1. ordered ZnS0.4Se0.2Te0.4 (Cm, monoclinic): r²SCAN calculated smallest valence-to-conduction band gap at the same k-point 1.563 eV
2. Ga4In2S5Se (Cm, monoclinic), +5.4% shear strain between [010] and [100]: HSE06+D3(BJ) calculated smallest valence-to-conduction band gap at the same k-point 1.954 eV
3. 4H-ZnS (P63mc), +1% biaxial strain in the (11-20) plane: HSE calculated smallest valence-to-conduction band gap at the same k-point 3.246 eV, median optical excitation energy 7.638 eV, half-trace of the in-plane stress tensor (compression negative) 1.337 GPa; vs measured: unstrained ZnS (4H, P63mc): band gap 3.85 eV
4. Cd3S4Sn (Pm, monoclinic): mBJ calculated smallest valence-to-conduction band gap at the same k-point 2.211 eV